First-principles data

DFT-r2SCAN gives MnCuZn4 (P4/mmm, No. 123) a ΔHf of -0.1 eV atom⁻¹. DFT-r2SCAN predicts that HfZrB4 (P6/mmm, No. 191) has an atomic volume of 10 Å^3/atom. DFT-r2SCAN predicts that MgRuSn (P4/nmm, No. 129) has a ρλ product along the least favorable axis of 75.3 ×10⁻¹⁶ Ω m². DFT-r2SCAN gives Sc3P2S (P-3m1, No. 164) a K0 of 101 GPa. r2SCAN shifted to the HSE06 gap predicts that NaNb2O4(AsO4) (P2_1/c, No. 14) has an absorption threshold for vertical transitions at α = 1 μm⁻¹ of 4.49 eV, a computed absorption onset relative to the band gap of 0.04 eV, an absorption threshold for vertical transitions at α = 10 μm⁻¹ of 4.97 eV, a direct optical absorption coefficient α at λ = 589 nm of 0.00 per μm and an ideal solar cell efficiency for a 0.5 μm thick absorber with direct absorption only of 0.0 %. DFT-r2SCAN gives AcScGa2O6 (R-3, No. 148) a per-atom electron population of the occupied Ac(6d) states of 1.0, a barycentre of the filled part of the Ac 6d band referenced to the valence band edge Ev of -2.34 eV, a per-atom electron population of the occupied Ac(5f) states of 0.4, a barycentre of the filled part of the Ac 5f band referenced to the valence band edge Ev of -1.77 eV, a per-atom electron population of the occupied O(2p) states of 4.9 and a barycentre of the filled part of the O 2p band referenced to the valence band edge Ev of -1.64 eV. DFT-r2SCAN predicts that Sc2BiP (P63/mmc) has a modulus of rigidity (G) of 40.2 GPa, an elastic modulus of 103 GPa, a lateral contraction ratio ν of 0.28, a ρ_calc of 6.05 g/cm³, a B of 78.4 GPa and a universal anisotropy index A^U of 1.2. r2SCAN+rVV10 predicts that C48H26S2 (C2, No. 5) has a ΔHf of 0.2 eV atom⁻¹. DFT-r2SCAN gives Cu3PSe4 (copper selenophosphate) (P-43m, No. 215) an unscreened free-electron (Drude) plasma energy of 1.97 eV, a lowest plasmon frequency of 17.34 eV, a percentage of solar radiation absorbed by an opaque slab of 67 %, a luminous transmittance of a 10 nm thick film of 42 % and an average imaginary part of the interband relative permittivity (800–2500 nm) of 9.4. DFT-r2SCAN predicts that Ga2MoO4(SeO3)2 (Pnma, No. 62) has a main component Vzz of the EFG tensor at Ga of 3.16 ×10²¹ V/m², an electric field gradient asymmetry η at the gallium nucleus of 0.66, a Ga quadrupolar coupling constant CQ (absolute value) of 13.1 MHz, a highest NQR transition frequency for Ga of 6.99 MHz, a main component Vzz of the EFG tensor at Mo of -10.7 ×10²¹ V/m² and an electric field gradient asymmetry η at the molybdenum nucleus of 0.66. DFT-r2SCAN gives La2Ir4GaSi3 (P-4m2) a CIELAB lightness of 75, a CIELAB a* of 0.00, a CIELAB b* of 4 and a chroma (C*ab) of 4. DFT-r2SCAN gives Sr2PdZn3Sn4 (P-4m2, No. 115) an unscreened free-electron (Drude) plasma energy of 4.84 eV, a minimum Drude plasma frequency over polarization directions of 3.32 eV, a lowest plasmon frequency of 11.94 eV, a percentage of solar radiation absorbed by an opaque slab of 39 %, a luminous transmittance of a 10 nm thick film of 24 % and a spectral width of the indefinite-permittivity range of 0.00 eV.